Simulation summary

r2SCAN gives Sc at the Cu Σ3 (111)[1-10] symmetric tilt GB (fcc) (0.66 nm² per solute atom) (remark: this method missed its lab check) a ΔE<sub>seg</sub> for the most stable segregation site, bulk Cu substitutional reference (negative = attractive) of 0.05 eV.